{"compound": "La2Sb", "space_group": "I4/mmm, #139", "method": "r2SCAN+rVV10", "remark": "the magnetic order is undecided", "net magnetization [Bohr magnetons per atom]": 0.27}
{"compound": "ReNbB2", "space_group": "Amm2, #38", "method": "DFT (r2SCAN)", "net magnetization [Bohr magnetons per atom]": 0.00}
{"compound": "Pd4Ba4P3", "space_group": "R3, #146", "method": "DFT (r2SCAN)", "net magnetization [Bohr magnetons per atom]": 0.00}
{"compound": "NaPd3H", "space_group": "Pm-3m", "method": "DFT (r2SCAN)", "net magnetization [Bohr magnetons per atom]": 0.00}
{"compound": "FeB-type LaSi", "space_group": "Pnma", "method": "DFT (r2SCAN)", "net magnetization [Bohr magnetons per atom]": 0.00}
{"compound": "ReNaP2", "space_group": "P6_3/mmc, #194", "method": "r2SCAN+rVV10", "net magnetization [Bohr magnetons per atom]": 0.00}
{"compound": "TaNaB2O6", "space_group": "Pmn2_1, #31", "method": "DFT (r2SCAN)", "net magnetization [Bohr magnetons per atom]": 0.00}
{"compound": "WCuBa2O6", "space_group": "I4/mmm, #139", "method": "DFT (r2SCAN)", "net magnetization [Bohr magnetons per atom]": 0.00}
{"compound": "Ga4Ni3Na6K2", "space_group": "P-3m1, #164", "method": "r2SCAN+rVV10", "net magnetization [Bohr magnetons per atom]": 0.00}
{"compound": "2H-TaS2", "space_group": "P6_3/mmc, #194", "method": "optB86b-vdW", "net magnetization [Bohr magnetons per atom]": 0.00}
{"compound": "Zr3Nb2Sn3B", "space_group": "P63/mcm", "method": "DFT (r2SCAN)", "net magnetization [Bohr magnetons per atom]": 0.00}
{"compound": "Mg2SrP2", "space_group": "P-3m1, #164", "method": "DFT (r2SCAN)", "net magnetization [Bohr magnetons per atom]": 0.00}
{"compound": "GaLaSi", "space_group": "P-6m2, #187", "method": "DFT (r2SCAN)", "net magnetization [Bohr magnetons per atom]": 0.00}
{"compound": "TlRh4Mg2Ge", "space_group": "P4/mmm, #123", "method": "DFT (r2SCAN)", "net magnetization [Bohr magnetons per atom]": 0.00}
{"compound": "SbAsTe3", "space_group": "P-3m1", "method": "rev-vdW-DF2", "net magnetization [Bohr magnetons per atom]": 0.00}
{"compound": "Ti3RhH", "space_group": "P42/mmc", "method": "r2SCAN+rVV10", "remark": "the magnetic order is undecided", "net magnetization [Bohr magnetons per atom]": 0.05}